- CaLaFe4Ge4 [P4/mmm]: PBEsol vt (polycrystal) 2.719 km/s, Debye temperature derived from elastic moduli 356.2 K
- Co₃NbV₂ [P4/mmm, No. 123]: HSEsol (remark: doubtful: it relaxed to a cell whose proportions differ from the given one's by over 8%) vt (polycrystal) 3.613 km/s, Debye temperature derived from elastic moduli 513.3 K
- FeMn₃Pt₄ [I4/mmm, No. 139], at the lattice parameters of Ni₄Mn₃Fe: r2SCAN (remark: doubtful: it relaxed to a cell whose proportions differ from the given one's by over 8%) vt (polycrystal) 2.275 km/s, Debye temperature derived from elastic moduli 332.9 K
- AuEuP [I4̄m2, No. 119]: PBEsol vt (polycrystal) 1.903 km/s, Debye temperature derived from elastic moduli 228.8 K
- RaRbF₆ [P3̄, No. 147]: PET-MAD-S 1.6 (machine-learned potential) vt (polycrystal) 1.838 km/s, Debye temperature derived from elastic moduli 240.9 K
- alpha-U: PBEsol vt (polycrystal) 2.476 km/s, Debye temperature derived from elastic moduli 304.7 K [experiment: transverse speed of sound = 2.02 km/s, Debye temperature = 248 K (calorimetric)]
- HgPb₃Te₄ [P1, No. 1], P1 ordering, 46% unlike pairs: PET-OMat-S (machine-learned potential) vt (polycrystal) 1.287 km/s, Debye temperature derived from elastic moduli 129.4 K
- AlSnZnZr [Pmmm, No. 47]: PBEsol vt (polycrystal) 2.607 km/s, Debye temperature derived from elastic moduli 328.9 K
- Sc2AlN3 [Cmc21]: PBEsol vt (polycrystal) 4.425 km/s, Debye temperature derived from elastic moduli 642.0 K
- Ni7Pt2 [P-62m]: PBEsol vt (polycrystal) 1.928 km/s, Debye temperature derived from elastic moduli 285.6 K
- V₂SrO₄ [Cmcm, No. 63]: PBEsol vt (polycrystal) 4.014 km/s, Debye temperature derived from elastic moduli 595.8 K
- Zn₆NbZr [Amm2, No. 38]: MACE-MPA-0 (machine-learned potential) vt (polycrystal) 3.189 km/s, Debye temperature derived from elastic moduli 419.2 K